Simulation summary

Compound  Space group  Case  Method  Remark  Result
TiMo  Pmmn  -  LDA  -  density of states within about 0.2 eV of the Fermi energy 0.997 states/eV per atom
Sc3Sb2S  P-3m1  neutral S vacancy, 24-atom cell, from the pure elements  PBEsol  -  energy of formation 4.64 eV
Mg3Y2Au4  -  (10-10) film, thickness t ≈ 8 Å (ordered-cell indices)  HSE06  -  calculated E_gap 0.00 eV
2H-NbS2  -  Ru substitutional on Nb (Ru_{Nb}), on 1 of 8 sublattice sites  r2SCAN-L  -  density of states within about 0.4 eV of the Fermi energy 0.441 states/eV per atom
Ta6Ru5Rh  -  (100) film, ~12 Å slab cut parallel to {110} of the tetragonal parent structure, with Co occupying the outermost Ru sites  HSE06  -  density of states within about 0.2 eV of the Fermi energy 0.562 states/eV per atom
Mn2Te3  P63/mcm  (10-11) slab, 6.1 Å slab  LDA  doubtful: it includes the strain energy of another functional's geometry  surface formation energy 0.65 J/m2
WAs2  C2/m  neutral interstitial K (K_{i}), 36-atom supercell  PBEsol  -  density of states within about 0.4 eV of the Fermi energy 0.417 states/eV per atom
RhIn2  Fm-3m  (111) slab, 14.5 Å slab  r2SCAN  doubtful  density of states within about 0.2 eV of the Fermi energy 0.574 states/eV per atom
Zn3In2Ge3N8  Pm  neutral N monovacancy (V_{N}) (site 2 of 8), relative to the pure elements, supercell of 32 atoms  vdW-DF2  doubtful: it includes the strain energy of another functional's geometry  energy of formation 2.09 eV
Pd8Cd3Ga  P1  -  r2SCAN  -  theoretical density 10.96 g/cm3; average nearest-neighbor distance 2.667 Å; lattice parameter a 4.681 Å; unit-cell parameter b 6.688 Å; c 6.926 Å; Cd–neighbour distance averaged over the 12 closest atoms 2.864 Å
CrPdPt2  P4/mmm  -  PBEsol  -  theoretical density 15.97 g/cm3; average nearest-neighbor distance 2.721 Å; Pt–neighbour distance averaged over the 12 closest atoms 2.722 Å; Pd–neighbour distance averaged over the 12 closest atoms 2.722 Å
Ga6PAs5  C2  (100) slab, 11.9 Å slab  LDA  doubtful: it includes the strain energy of another functional's geometry  surface formation energy 0.80 J/m2